Task: estimate the WC result for the ordered Ta0.4Nb0.6N(010) surface in Amm2 (slab thickness = 14.8 Å).
Answer: density of states within about 0.2 eV of the Fermi level 0.347 states/eV per atom

Task: estimate the PET-MAD-S 1.6 (machine-learned potential) result for ordered Cd0.25Hg0.75Te in P-43m.
Answer: bulk modulus 38 GPa

Q: What does RPBE give for the (111) face of diamond (carbon) (12.3-Å-thick slab passivated with hydrogen)?
A: The ionization energy is 3.43 eV.

Task: estimate the RPBE result for ordered Ta0.75Nb0.25N in C2.
Answer: volume 11.1 Å³/atom

Task: estimate the DFT-PBE result for I substituting for S in a sheet of HfS2 (1 in 24) (remark: doubtful).
Answer: work function 4.98 eV

Q: What does DFT-PBE give for the Sb(Si) defect (site 1 of 2) in 4H-carborundum in P63mc (on 1 of 16 sublattice sites)?
A: The substitution energy is 4.67 eV.

Task: estimate the DFT-PBE result for the Fe2Co(100) surface in Fmmm (slab thickness = 7.1 Å).
Answer: net magnetic moment 2.41 μB/atom

Task: estimate the vdW-DF2 result for a sheet of Cu2SO4 in Fddd (1 layer).
Answer: ionization energy 5.96 eV